According to transition-state theory on rev-vdW-DF2//r2SCAN+rVV10 (no better than guessing on published processes), the initial uptake of (cyclopentadienyl)tris(dimethylamido)hafnium after the inhibitor 3-hexyne (100 Pa; a full layer wherever it stays) on bare Cu(111) versus amorphous HfO2 with 6.7 OH per nm² (precursor at 10 Pa) (remark: this method missed its lab check on sticking probabilities; first steps on ideal surfaces, not a film's selectivity; one patch of a glass that a learned potential made; this approach missed its lab check on selectivity; uptake on Cu(111) is rough) has a log10 of the relative uptake rate on Cu(111) versus HfO2 at 150 °C of -1.6, a log10 of the relative uptake rate on Cu(111) versus HfO2 at 250 °C of -15.8 and a log10 of the relative uptake rate on Cu(111) versus HfO2 at 350 °C of -2.8.